formula  case  theory  remark  ¹⁷O quadrupole coupling constant (C_Q) [MHz]  asymmetry parameter η of the electric field gradient tensor
low-density amorphous InGaZnO4 (5.53 g/cm³)  O atom (neighbours Ga at 1.83 Å (which has 4 O), Zn at 2.02 Å (4 O), In at 2.11 Å (5 O); 2.98 Å from the defect) at interstitial H (charge -1; as H on metal; nearest metals Ga at 1.5 Å, Ga at 2.5 Å, Zn at 2.8 Å, Ga at 3.3 Å and Ga at 3.4 Å)  LAK on r2SCAN geometries  such values missed their lab check; a learned potential made the glass; usually not the lowest form at this charge; includes a lasting rearrangement of the glass  2.50  0.47